First-principles data

When C–O bond cleavage in chemisorbed CO, leaving C and O adatoms on Ni(111) is calculated with harmonic transition-state theory on optB88-vdW//rev-vdW-DF2 (remark: the same calculation in rev-vdW-DF2 missed its lab check on barriers), the log10 of the forward rate constant in s⁻¹ (200 °C) is -17.5, the log10 of the forward rate constant in s⁻¹ (300 °C) is -12.4, the log10 of the forward rate constant in s⁻¹ (400 °C) is -8.7, the log10 of the backward rate constant in s⁻¹ (300 °C, per site at unit coverages) is -1.0 and the log10 of the reaction probability per collision from the gas (300 °C) is -11.9.
When the reaction SiHF2* → SiF2* + H* on Si-terminated NiSi2(111) is calculated with harmonic transition-state theory on r2SCAN+rVV10//rev-vdW-DF2 (remark: the same calculation in rev-vdW-DF2 missed its lab check on barriers), the log10 of the forward rate constant in s⁻¹ (200 °C) is 3.0, the log10 of the forward rate constant in s⁻¹ (300 °C) is 4.6, the log10 of the forward rate constant in s⁻¹ (400 °C) is 5.7 and the log10 of the backward rate constant in s⁻¹ (300 °C, per site at unit coverages) is 6.7.
We ran harmonic transition-state theory on rev-vdW-DF2 on the formation of Al(N(CH3)2)(Me-amd)* and N(CH3)2* from the surface-bound amidinate complex Al(N(CH3)2)2(Me-amd) on the Al/Ni-terminated (110) facet of NiAl (Me-amd: N,N'-dimethylacetamidinate) (remark: this method missed its lab check on barriers) and found that its log10 of the forward rate constant in s⁻¹ (200 °C) is 11.8, its log10 of the forward rate constant in s⁻¹ (300 °C) is 12.3, its log10 of the forward rate constant in s⁻¹ (400 °C) is 12.7, its log10 of the backward rate constant in s⁻¹ (300 °C, per site at unit coverages) is 8.1 and its log10 of the reaction probability per collision from the gas (300 °C) is 0.0.
We ran harmonic transition-state theory on r2SCAN+rVV10//rev-vdW-DF2 on the elementary step cyclo[C(CH2CH)CH(O)CHCHCHCH]* + O* -> cyclo[C(CHCH)CH(O)CHCHCHCH]* + OH* on the Ru(10-11) surface (remark: the same calculation in rev-vdW-DF2 missed its lab check on barriers) and found that its log10 of the forward rate constant in s⁻¹ (200 °C, per site at unit coverages) is -0.1, its log10 of the forward rate constant in s⁻¹ (300 °C, per site at unit coverages) is 2.2, its log10 of the forward rate constant in s⁻¹ (400 °C, per site at unit coverages) is 3.9 and its log10 of the backward rate constant in s⁻¹ (300 °C, per site at unit coverages) is 0.7.